Computed values

Gd2Si2O7 (P-1) | r²SCAN | shear modulus G 52 GPa | tensile modulus 137 GPa
Al₅Zn (P6₃/mmc) | r²SCAN | E_hull (compound itself excluded from the hull) 17 meV per atom | crystal binding energy relative to isolated atoms 3.22 eV per atom | N(E_F) 0.31 per eV per atom
Cu₂S₆Zn (Pnnm), spin-orbit: if heavy | linear response in r2SCAN | λ 0.34
ThCr2Si2-type BaPd2As2 (I4/mmm), (112) surface | r²SCAN | work function Φ 3.52 eV